Within a photodiode's simulation (drift-diffusion, with HSE06's gap and AMSET on r2SCAN's bands), ordered Hg$_{0.125}$Zn$_{0.875}$Se$_{0.5}$S$_{0.5}$ (P$\bar{4}$2m, no. 111) (wavelength: 405, thickness: 500, diameter: 20, bias: 1.2, gap: HSE06, bands: semilocal) is found to have a quantum efficiency at a wavelength of 405 nm of 98 % and a saturation current density J$_{sat}$ of 7012.3 A/cm².